First-principles data

- O diffusion along the Σ27 (115)[1-10] symmetric tilt grain boundary in fcc Cu: r²SCAN (remark: this method missed its lab check) migration activation energy Em of the O interstitial along [1-10] 0.39 eV, migration activation energy Em of the O interstitial along [55-2] 1.27 eV
- zircon-type HfSiO4, Si–vacancy complex (Si_Hf–V_O), charge 0: r²SCAN (remark: such values missed their lab check; the frozen core may make Si's shifts 10 to 20% too large) Si 2p XPS binding energy shift from the pristine host (initial-state approximation, one atom 1.3 Å away from the defect center) 2.70 eV, Si 2p XPS binding energy shift from the pristine host (initial-state approximation, one atom 2.7 Å away from the defect center) -0.93 eV, Si 2p XPS binding energy shift from the pristine host (initial-state approximation, one atom 3.1 Å away from the defect center) 0.62 eV